Sb-doped 3C-SiC (F-43m) with 3.12% of the Si sites substituted (1.5×10²¹ cm⁻³), periodic neutral impurities, r2SCAN lattice of the undoped host, spin-orbit coupling neglected by TASK on r2SCAN geometries (remark: not checked against measurements) -> mean energy of the Sb s level in the conduction band (above the valence band edge) 5.11 eV, bottom of the Sb s level in the conduction band (above the valence band edge) 4.79 eV, top of the Sb s level in the conduction band (above the valence band edge) 5.40 eV, filling of the Sb s level in the conduction band 0.0 %, share on Sb of the Sb s level in the conduction band 32 %